* palladium gold silicide (Pd2AuSi4) (R-3m, no. 166): DFT (LDA) density of states N(E) averaged over approximately EF ± 0.4 eV 0.310 states/eV per atom
* HfSi (C2/c): LAK density of states N(E) averaged over approximately EF ± 0.4 eV 0.285 states/eV per atom